First-principles data

Formula, Space group, Functional, Remark, Result, experiment
La3CdAlS7, P63, r²SCANh, -, calculated least direct gap 3.47 eV; density 4.60 g/cm³; energy above competing phases 11 meV/atom, -
AlFeNd₂O₆, P2₁/c, HSE06 hybrid DFT, 4f levels left out, calculated least direct gap 3.80 eV, -
MgTiB₂O₆, R3̄, HSE06 hybrid DFT, -, calculated least direct gap 4.77 eV; density 3.47 g/cm³, -
NaO₂, Pnnm, HSE06 hybrid DFT, -, calculated least direct gap 2.66 eV, -
BiCsS₂, R3̄m, r²SCAN+rVV10, -, calculated least direct gap 1.97 eV, "BiCsS2 (β, CsSbS2 type, P21/c): band gap = 1.43 eV"
Cu3TaS4, P-43m, HSE06 hybrid DFT, -, calculated least direct gap 2.02 eV, -
MgBe2BP3O12, C2, HSE06 hybrid DFT, -, calculated least direct gap 7.95 eV; density 2.62 g/cm³; energy above competing phases 36 meV/atom, -
HgK₂SiTe₄, I4̄2m, HSE06 hybrid DFT, -, calculated least direct gap 1.68 eV; density 4.99 g/cm³; energy above competing phases 1 meV/atom, -
SnNaCsSe₃, Cmcm, HSE06 hybrid DFT, -, calculated least direct gap 1.47 eV, -
NbTaAg₂O₆, P2₁/c, HSE06 hybrid DFT, -, calculated least direct gap 2.94 eV, -
AuKBr₃, C2/m, HSE06 hybrid DFT, -, calculated least direct gap 1.01 eV, -
FeCuCl₆, R3, r²SCAN+U+rVV10, -, calculated least direct gap 0.95 eV, -